Calculated properties

We ran LAK on rock-salt LaTe in Fm-3m and found that its DOS near E_F (about ±0.2 eV) is 0.702 states/eV per atom and its ⟨v_F⟩ is 6.594 10⁵ m/s.
We ran PBE+SOC on MgLi3 in Fm-3m and found that its DOS near E_F (about ±0.2 eV) is 0.521 states/eV per atom and its ⟨v_F⟩ is 7.406 10⁵ m/s.